DFT results

Crystal; Symmetry; Functional; K0 [GPa]; observed
CaCu3O4 (calcium copper oxide); Cmmm; r2SCAN+U+rVV10; 116; -
TiO2; P42/nmc; r2SCAN; 109; TiO2 (rutile, P42/mnm): bulk modulus 210 GPa (298 K)
intermetallic Li3Co3Ga4; P-3; r2SCAN; 47; -
FeWO4Cl; P4/nmm; r2SCAN+U+rVV10; 46; -
ordered W0.5Mo0.5; Cmmm; r2SCAN; 297; -
C5H4; I-42m; r2SCAN+rVV10; 43; -
Co2Ge3S8; P-4; r2SCAN; 38; -
ordered Ba1.5Sr0.5TiReO6; Pn-3m; r2SCAN; 188; -